[r2SCAN+rVV10 shifted to the HSE06 gap] N2BrCl (space group C2/c, #15): n(0) = 1.85, high-frequency relative permittivity = 3.41, refractive index at 589 nm = 1.93, birefringence in the long-wavelength limit = 0.709, 589 nm birefringence = 0.838, Abbe number Vd = 14
[r2SCAN+rVV10 shifted to the HSE06 gap] RbNaB2Br8 (space group R-3): n(0) = 1.80, high-frequency relative permittivity = 3.24, refractive index at 589 nm = 1.83, birefringence in the long-wavelength limit = 0.010, 589 nm birefringence = 0.011, Abbe number Vd = 38